Computed values

C8Ta5VW2 (space group No. 8), neutral missing carbon atom (Va_C) (next to 2 Ta, 2 V and 2 W), vs. pure elements, 48 atoms/cell; HSE06 (remark: doubtful: it includes the strain energy of another functional's geometry); defect formation enthalpy ΔH_f -0.24 eV
Ta2Pd9Te (space group P4/mmm), neutral Pd-on-Ta antisite, 24-atom cell, from the pure elements; MACE-MPA-0 (machine-learned potential); defect formation enthalpy ΔH_f 0.78 eV
ordered PbS0.75Se0.25 (space group No. 42), neutral interstitial lead (Pb_i), vs. pure elements, 32 atoms/cell; N12 (remark: doubtful: it includes the strain energy of another functional's geometry); defect formation enthalpy ΔH_f 2.81 eV
Ir3Ru (space group No. 123), neutral missing ruthenium atom (v_Ru), 32-atom supercell, Ir-rich conditions; SG4; defect formation enthalpy ΔH_f 2.67 eV
Mo2S2SeTe (space group No. 187), neutral missing selenium atom (v_Se), vs. pure elements, 36 atoms/cell; r2SCAN+D3(BJ); defect formation enthalpy ΔH_f 3.19 eV
Hf2Pt2Sc (space group No. 127), neutral hafnium-on-scandium antisite (Hf_Sc), vs. pure elements, 30 atoms/cell; vdW-DF2 (remark: doubtful: it includes the strain energy of another functional's geometry); defect formation enthalpy ΔH_f 0.40 eV
MgS3Zn2 (space group No. 119), neutral copper interstitial (Cu_i), vs. pure elements, 30 atoms/cell; PET-MAD-S 1.6 (machine-learned potential); defect formation enthalpy ΔH_f 1.79 eV
Cd4HgMg2Se7 (space group No. 160), neutral mercury-on-magnesium antisite (Hg_Mg) (site 2 of 2), vs. pure elements, 42 atoms/cell; LDA (remark: doubtful: it includes the strain energy of another functional's geometry); defect formation enthalpy ΔH_f 2.07 eV
AuCuGe2La (space group No. 119), neutral gold-on-lanthanum antisite (Au_La), vs. pure elements, 25 atoms/cell; r2SCAN+SOC (remark: doubtful: it includes the strain energy of another functional's geometry); defect formation enthalpy ΔH_f 4.73 eV
WMn2Pt9 (space group P4/mmm), neutral Mn vacancy, 24-atom cell, from the pure elements; PBEsol; defect formation enthalpy ΔH_f 1.94 eV
CuInNi2 (space group No. 119), neutral missing indium atom (v_In), vs. pure elements, 32 atoms/cell; SevenNet-0 (machine-learned potential); defect formation enthalpy ΔH_f 1.74 eV
In4NiPd (space group No. 69), neutral interstitial indium (In_i), vs. pure elements, 24 atoms/cell; PBEsol; defect formation enthalpy ΔH_f 1.61 eV